When a Cᵢ[0] center in tetragonal CoAl₄ (I4/mmm) (25-atom supercell, Co-rich conditions) is calculated with MACE-MPA-0 (machine-learned potential), the formation enthalpy is 0.52 eV.
When monoclinic AgCuO₂(010) (P2₁/c) (thickness t = 6.5 Å) is calculated with HISS, the calculated lowest direct bandgap is 0.937 eV.